First-principles data

Al at the Si site of the Σ3 (112) symmetric tilt grain boundary about [1-10] in fluorite CoSi2, boundary loaded with 0.96 solute atoms per nm²
functional: PBEsol + Landauer transport
remark: the same calculation in r2SCAN missed its lab check on pure metals' clean boundaries; may not be converged
specific resistance added to the clean boundary's: 0.070 fΩ m²
specific resistance: 1.67 fΩ m²
mean electron reflection probability: 57.8 %
Landauer conductance per area: 0.3450 ×10¹⁵ S/m²